formula, symmetry, case, functional, work function Φ [eV]
LiSc3O4, I4/mmm, (100) surface, r2SCAN, 2.54
Sr₂MnRuO₆(112) slab, I4/m, -, r2SCAN, 4.95